Simulation summary

When S interstitial migration in aluminum arsenide (AlAs) (q = -2) is calculated with RPA+ on HSE06's orbitals (remark: r2SCAN's value in the smaller cell, where this and the later corrections are taken, differs from the larger cell's by 0.24 eV), the migration barrier (in all three dimensions) is 1.44 eV.
When the (100) surface of Hf1 N2 Sc1 (space group No. 123) (top layer half a layer of HfN, then ScN) is calculated with r²SCAN, the tensile surface stress averaged over directions is 1.5 N/m.
We ran HSE on Hf on Y's site next to Si on Y's site in cubic Y2O3 (space group Ia-3) and found that its metastable transition level above valence band (+2/+1) is 4.79 eV, its metastable transition level below conduction band (+2/+1) is 0.87 eV, its metastable transition level above valence band (+1/0) is 3.88 eV and its metastable transition level below conduction band (+1/0) is 1.78 eV.
We ran r2SCAN with HSE06 band edges on a Mo antisite on the Y site in yttrium molybdate (Y2Mo3O12) (space group No. 32) (on the 4c site with fractional coordinates (0.19, 0.5, 0.47)) and found that its transition level above valence band (+3/+2) is 1.25 eV, its transition level below conduction band (+3/+2) is 3.79 eV, its transition level above valence band (+2/+1) is 2.00 eV, its transition level below conduction band (+2/+1) is 3.03 eV, its transition level above valence band (+1/0) is 3.31 eV and its transition level below conduction band (+1/0) is 1.72 eV.
We ran HSE on an In dopant on a Sn site in Ga4 O7 Sn1 (space group No. 31) and found that its transition level above valence band (+1/0) is 1.16 eV, its transition level below conduction band (+1/0) is 2.74 eV, its transition level above valence band (0/-1) is 2.18 eV and its transition level below conduction band (0/-1) is 1.72 eV.
When a Cl dopant on an O site neighboring a Ga dopant on a Zr site in monoclinic zirconium dioxide (space group No. 14) is calculated with PBE0, the binding energy (positive if they attract) (Cl_O(+1) + Ga_Zr(-1) → Cl_O–Ga_Zr(0)) is 1.55 eV and the binding energy (positive if they attract) (Cl_O(-1) + Ga_Zr(-1) → Cl_O–Ga_Zr(-2)) is 1.58 eV.
We ran HSE on the random-alloy phase of YCr0.5Ti0.5O3 (space group No. 62) and found that its computed band gap is 2.11 eV.
When the (103) surface of Bi3 O2 Sr7 (space group No. 139) (top layer half a layer of Bi, then Sr) is calculated with r2SCAN+rVV10, the outer atoms move out from slab middle (Bi) is -0.19 Å.